DFT results

Q: What does r2SCAN with HSE06 band edges give for Er3Si5 on Si(110), with segregated Zr (remark: this method failed its lab check; 4f levels left out)?
A: The electron barrier is 0.55 eV and the hole barrier is 0.57 eV.

Task: estimate the r2SCAN+rVV10 result for bilayer TaFeSe3.
Answer: normal stiffness 55.6 GPa/nm, shear stiffness 20.1 GPa/nm and gap between the layers' outermost nuclei 2.169 Å

Task: estimate the r2SCAN+rVV10 result for I4̄2d copper gallium telluride (103) covered by I4̄2d silver indium sulfide (103) (remark: not checked against measurements).
Answer: valence offset (film less substrate) -0.97 eV and conduction offset (film less substrate) -0.79 eV

Q: What does r2SCAN give for an YGa/aluminum antimonide (001) Schottky contact?
A: The interface energy is 0.11 J/m².

Q: What does r2SCAN with HSE06 band edges give for a gold/diamond(100) Schottky contact (remark: this method failed its lab check)?
A: The electron barrier is 4.08 eV and the hole barrier is 1.22 eV.
In experiments on Au on C (diamond), the Schottky barrier for holes is 1.35 eV (p-type, internal photoemission).

Q: What does r2SCAN give for a molybdenum/Ga₂AsSb(110) Schottky contact?
A: The interface energy is 1.29 J/m².

Q: What does r2SCAN+rVV10 give for an indium monoselenide/MoSeTe van der Waals heterostructure?
A: The binding energy is 14.09 meV/Å², the spacing is 3.747 Å and the interface dipole is 0.079 eV.

Task: estimate the r2SCAN+rVV10 result for the F4̄3m SiGe(110)/P4̄m2 Ga₂AsP(100) [zincblende (110)] interface, lattice match 3.
Answer: work of separation 1.78 J/m², shortest distance across 2.31 Å and interface dipole 0.17 eV